Computed values

* gaseous ZrF2(NH2)⁺, singlet, cation of: amidodifluorozirconium: ωB97X-D3(BJ) Zr–F distance (center to ligand) 1.860 angstrom, d(Zr–N) 1.952 angstrom, F–Zr–F interatomic angle 121 deg, fluorine–zirconium–nitrogen angle 111 deg
* gaseous ZrF2(OH)2: PBE0-D3(BJ) interatomic distance between the central zirconium atom and the fluorine atom of the ligand 1.909 angstrom, interatomic distance between the central zirconium atom and the oxygen atom of the ligand 1.908 angstrom, IAO atomic charge at the Zr centre 1.82 e, Q$_{Bader}$ of the central Zr 2.74 e
* intermediate in the insertion channel leading to Zr(SiCl$_{2}$F)F$_{3}$ in the gas-phase ZrF$_{4}$ + SiCl$_{2}$ reaction, singlet, with both the old and the new bonds: ωB97X-D3(BJ) zirconium–fluorine distance for the bond that the reaction cleaves 2.30 angstrom, Mayer bond order (MBO) of the Zr–F bond cleaved during the reaction 0.24, d(Zr–Si) for the bond formed by the reaction 3.14 angstrom, MBO of the Zr–Si bond that forms in the reaction 0.04, d(Si–F) for the bond formed by the reaction 1.73 angstrom, MBO of the Si–F bond that forms in the reaction 0.78
* gaseous ZrF(NMe2)⁻, doublet, anion of: (dimethylamido)fluorozirconium: ωB97X-D3(BJ) d(Zr–F) 1.966 angstrom, d(Zr–N) 2.072 angstrom, fluorine–zirconium–nitrogen angle 135 deg
* gaseous ZrF2(NMe2), name: (dimethylamido)difluorozirconium: ωB97X-D3(BJ) Zr–F distance (center to ligand) 1.929 angstrom, d(Zr–N) 2.006 angstrom, F–Zr–F interatomic angle 126 deg, fluorine–zirconium–nitrogen angle 117 deg
* gaseous ZrF(OMe)3: PBE0-D3(BJ) interatomic distance between the central zirconium atom and the fluorine atom of the ligand 1.926 angstrom, interatomic distance between the central zirconium atom and the oxygen atom of the ligand 1.915 angstrom, IAO atomic charge at the Zr centre 1.69 e, Q$_{Bader}$ of the central Zr 2.67 e
* gaseous ZrF4: PBE0-D3(BJ) interatomic distance between the central zirconium atom and the fluorine atom of the ligand 1.891 angstrom, IAO atomic charge at the Zr centre 1.98 e, Q$_{Bader}$ of the central Zr 2.78 e
* saddle point for gas-phase formation of Zr(SiH$_{2}$F)F$_{3}$ from ZrF$_{4}$ and SiH$_{2}$ by insertion, singlet path, step 2 of 2: ωB97X-D3(BJ) zirconium–fluorine distance for the bond that the reaction cleaves 2.79 angstrom, Mayer bond order (MBO) of the Zr–F bond cleaved during the reaction 0.09, d(Zr–Si) for the bond formed by the reaction 2.67 angstrom, MBO of the Zr–Si bond that forms in the reaction 0.89, d(Si–F) for the bond formed by the reaction 1.66 angstrom, MBO of the Si–F bond that forms in the reaction 0.92
* gas-phase formation of ZrHF$_{3}$ and AlH$_{2}$F from ZrF$_{4}$ and AlH$_{3}$ via ligand exchange: ωB97X-D3(BJ) r(Zr–F) of the reacting bond in the first reactant 1.90 angstrom, Mayer bond order in reactant 1 of the Zr–F bond involved in the reaction 0.92, atomic charge of Zr in the first reactant from Hirshfeld population analysis 1.06 e, Al–H bond length (reacting bond, second reactant) 1.59 angstrom, Mayer bond index for the Al-H bond that reacts in the second reactant 0.95, q(Al) (Hirshfeld, second reactant) 0.49 e
* gas-phase formation of ZrClF$_{3}$ and Al(CH$_{3}$)$_{2}$F from ZrF$_{4}$ and Al(CH$_{3}$)$_{2}$Cl via ligand exchange: ωB97X-D3(BJ) r(Zr–F) of the reacting bond in the first reactant 1.90 angstrom, Mayer bond order in reactant 1 of the Zr–F bond involved in the reaction 0.92, atomic charge of Zr in the first reactant from Hirshfeld population analysis 1.06 e, Al–Cl bond length (reacting bond, second reactant) 2.11 angstrom, Mayer bond index for the Al-Cl bond that reacts in the second reactant 1.14, q(Al) (Hirshfeld, second reactant) 0.58 e
* gaseous ZrF4(NH3), name: amminetetrafluorozirconium: ωB97X-D3(BJ) Zr–F distance (center to ligand) 1.923 angstrom, d(Zr–N) 2.449 angstrom, minimum F-Zr-F angle 100 deg, widest F–Zr–F angle 117 deg, smallest angle subtended at zirconium by its fluorine and nitrogen neighbours 80 deg, widest F–Zr–N angle 180 deg
* gaseous ZrF2(OH)2⁻, doublet, anion of: difluorodihydroxozirconium: ωB97X-D3(BJ) (remark: the ion is at best metastable) Zr–F distance (center to ligand) 1.992 angstrom, Zr–O distance (center to ligand) 2.029 angstrom, F–Zr–F interatomic angle 94 deg, smallest angle subtended at zirconium by its fluorine and oxygen neighbours 95 deg, widest F–Zr–O angle 154 deg, O–Zr–O interatomic angle 94 deg